* (101)-oriented alpha-cristobalite SiO2 with 4.9 Q3 Si-OH surface sites per nm², band of the bend of OH bonded to Hf (2 modes per cell) at the reacting site after the step Hf-O-H* + SiH3(NiPr2) → Hf-O-SiH3* + HNiPr2 (earlier: HfCl4 binds at O-H and loses Cl as HCl, then H2O replaces the grafted group's Cl with OH, releasing HCl (three times)), 1.6 nm² cell: DFT (PBEsol) (remark: such values missed their lab check in r2SCAN+rVV10; the product may have lower forms; less sure, as it couples to atoms that were held) ω_harm (intensity-weighted mean) 646 cm^-1
* clean Si(001)-2×1, band of the bend of SiH bonded to C and two Si (mixed with the C-Si stretch of SiH3 bonded to C; skeletal bend at C bonded to four Si; the higher in wavenumber of 2 such; one mode per cell) at the reacting site after the step SiH4(g) → SiH3* + H* (at the two atoms of one dimer (bare Si and bare C)), 2.4 nm² cell: rev-vdW-DF2 (remark: the product may have lower forms) harmonic normal-mode frequency 780 cm^-1